Task: estimate the DFT-r2SCAN result for monoclinic Ni<sub>2</sub>Pt<sub>4</sub>Cu<sub>3</sub> (space group No. 12).
Answer: stiffness coefficient c<sub>11</sub> 307 GPa, stiffness coefficient c<sub>12</sub> 183 GPa, stiffness coefficient c<sub>13</sub> 137 GPa, stiffness coefficient c<sub>22</sub> 279 GPa, stiffness coefficient c<sub>23</sub> 183 GPa and stiffness coefficient c<sub>33</sub> 316 GPa